Calculated properties

| Formula | System | Theory | Remark | Result |
|---|---|---|---|---|
| clean Ge(100)-p(2×2) with buckled dimers | C atom (in C2H6N; bonded to 3 H and N; one of 2 alike) of the adsorbed product of the step SiMe3(NMe2) → SiMe3* + NMe2*, coverage = 0.78/nm2 | r²SCAN ΔSCF on r²SCAN+rVV10 geometries | not checked against measurements; the product may have lower forms | ΔBE(C 1s) vs. C bonded to 3 H and 1 N in Me3SiNMe2(g) -1.35 eV; initial-state C 1s binding-energy shift vs. C bound to 3 H and N in gas-phase (dimethylamino)trimethylsilane (DMATMS) 0.52 eV; C 1s final-state shift relative to C bonded to 3 H and N in gas-phase DMATMS -1.87 eV |
| gas-phase dissociative electron attachment e⁻ + ZnMe(NEtMe) → ZnMe⁻ + NEtMe | - | PBE0-D3(BJ)//ωB97X-D3(BJ) | not checked against measurements | thermodynamic energy threshold E_thr at 0 K 2.10 eV |
| body-centered cubic Mo₀.₉₁₇Ti₀.₀₈₃ random alloy midway through 1/2[11̄1] slip on the (110) plane | without solute segregation | RPBE on r²SCAN geometries | not checked against measurements | GSFE 1439 mJ/m² |
| HfO₂ on the In-terminated InP(001) surface | Hf atom (bonded to 7 O at 2.07 to 2.34 Å; 3.8 Å into the amorphous HfO2 from the interface) in a stack | HSE06 ΔSCF | atoms' shifts narrowly missed their lab check; one small model of the interface; the frozen core made Hf's shifts 21% too large in test molecules | Hf 4f CLS vs. mean BE inside a-HfO₂ 0.40 eV |
| polar o-phase (Pca21) Hf₀.₅Zr₀.₅O₂ (111) film with 2 layers of metal ions and vacuum on both sides | polar axis along c, alternating Hf and Zr planes, 4 H₂O adsorbed per 45 Å² surface cell on each side | one-shot HSE06 on r²SCAN+rVV10 orbitals and geometries | not checked against measurements | energy of the parent bulk crystal relative to the bulk monoclinic (P21/c) phase 66.1 meV per cation |
| initially clean m-HfO₂(1̄11) after O → 2 Br exchange at 6.9 O sites per nm² | removal of one surface atom as HfBr4(g), 1.31 nm² surface cell | r²SCAN+rVV10 | not checked against measurements; a rebuilt layer, which a real surface needn't reach; an upper bound | E_removal (easiest site found, any ligands from the surface) 0.47 eV |
| amorphous mixed oxide of indium, gallium and zinc in the atomic proportions 2:2:1 | Ga atom (bonded to 5 O at 1.84 to 2.05 Å), defect-free, melt-quenched sample 7 | r²SCAN with semicore states | such values missed their lab check; a learned potential made the glass | ⁷¹Ga NMR quadrupolar coupling parameter C_Q -8.3 MHz |
| non-crystalline TiO₂ with 4.1 surface OH groups per square nanometer | H2 adsorbed on a full inhibitor layer of 3-hexyne (bound by hexyne + H* → C6H11*; 2.7 per nm²), 1.46 nm² supercell | transition-state theory on r²SCAN+rVV10 | this method missed its lab check on layers' densities and losses; one patch of a glass that a learned potential made | log10(A_des / s⁻¹) for molecular desorption at 250 °C 12.7; lg(k_des/s⁻¹), molecular desorption, T = 250 °C 13.0; lg(k_des/s⁻¹), molecular desorption, T = 350 °C 12.9; lg(k_des/s⁻¹), molecular desorption, T = 450 °C 12.9 |
| O vacancy in amorphous Ga–Zn–O with a cation ratio Ga:Zn of 1:1 | S6 (162-atom structural model) | HSE06 hybrid DFT | a learned potential made the glass; not checked against measurements | percolation barrier for migration, referenced to the deepest site, charge +2 1.63 eV |
| gadolinium-doped Hf₀.₅Zr₀.₅O₂ in the polar Pca2_1 phase, Gd on 6.25% of cation sites with compensating V_O on 1.56% of O sites | ε = -3% (biaxial), (111) film, Hf₁₅Zr₁₅Gd₂O₆₃ SQS supercell, uniform P reversal, oxygen moving across the cation planes via a Pbcm structure | r²SCAN+rVV10 | - | average displacement of the anions with respect to the cations 0.637 Å; average dynamical charge per anion along the switching path -2.03 e |
| the aqueous cleavage of the Ge-Sn bond of GeF3-SnH3 (a cluster model of GeSn) by F⁻ | 3 further explicit waters, etchant at 1 mol/L, associative path | ωB97M-V/SMD//B3LYP-D4 | this method missed its lab check; no saddle was found, so a constrained structure stands in for it; in ωB97M-V/SMD it lies below a neighboring minimum, so is no barrier from that side | ΔG‡(TS1) vs. separated reactants (Ge–F formation, 25 °C) 31.4 kJ mol⁻¹ |
| gas-phase dissociative ionization e⁻ + PCl2(OSiMe3) → PCl2 + OSiMe3⁺ (rearranged) + 2 e⁻ | - | PBE0-D3(BJ)//ωB97X-D3(BJ) | not checked against measurements | thermodynamic energy threshold E_thr at 0 K 10.28 eV |
| non-crystalline Al₂O₃ with 7.2 surface OH groups per square nanometer | reaction [C5H7O2]* + MoCl5 → Cl* + [C5H7O2]MoCl4* at a full inhibitor layer of acetylacetone (enol) (bound by Hacac + OH* → C5H7O2* + H2O; 3.6 per nm²), less one molecule per cell,, 1.11 nm² supercell | optB88-vdW//r²SCAN+rVV10 | not checked against measurements; an unconfirmed saddle; one patch of a glass that a learned potential made; the slab has a lower form | apparent activation energy relative to the separated reactants 0.68 eV; activation barrier relative to the adsorbed state 1.60 eV |
| glassy InGaZnO₄ | O atom (bonded to 2 In and 1 Zn; 3.93 Å from the defect) at interstitial H (charge -1; as a hydroxyl; nearest metals Zn at 2.5 Å, Zn at 2.5 Å, Ga at 2.7 Å, In at 2.9 Å and Ga at 3.0 Å) | r2SCAN meta-GGA | such values missed their lab check; a learned potential made the glass; it may ionize in a larger cell; metals trap two of the electrons, and in HSE06 such forms are almost never as stable as charge +1 | C_Q (e²qQ/h) of ¹⁷O 4.88 MHz; electric field gradient asymmetry parameter 0.59 |
| interstitial O near the interface of SiO2 on Si3N4 | 1.9 Å into the amorphous SiO2 from interface 1, bonded to 2 Si at charge +2, bonded to 2 Si at charge -2 | TASK | one site in one model; includes a wider rearrangement of the stack; the defect moves or rebonds away from this site; the same calculation in HSE06 missed its lab check | Et − Ev (0/-2), a-Si₃N₄ 1.75 eV |
| HF-modified Si(100) (5.1 HF nm⁻² added to the bare p(2×2) buckled-dimer surface) | recoil ejection of F from the surface, 7.753 eV primary knock-on atom F in the topmost position, 1 F–Si bond to the slab, directed along the normal toward vacuum, 1.18 nm² cell, 0 K, one simulation | r²SCAN molecular dynamics | - | upward displacement of the F atom at 6.31 fs 0.54 Å; upward displacement of the F atom at 13.71 fs 1.06 Å; upward displacement of the F atom at 22.51 fs 1.57 Å; upward displacement of the F atom at 33.01 fs 2.05 Å; upward displacement of the F atom at 46.51 fs 2.55 Å; upward displacement of the F atom at 61.51 fs 3.01 Å |